{"compound": "a-InGaZnO4 (cooling rate 270 K/ps)", "system": "Ga atom (bonded to 4 O and 1 H; to 4 O without the defect; 2.03 Å from the defect) at interstitial H (charge -1; as H on metal; nearest metals Ga at 1.6 Å, Ga at 2.0 Å, In at 2.6 Å, Zn at 3.5 Å and Zn at 3.5 Å)", "method": "LAK on r2SCAN geometries", "remark": "such values missed their lab check; a learned potential made the glass; usually not the lowest form at this charge", "gallium-71 quadrupolar coupling C_Q [MHz]": -34.1}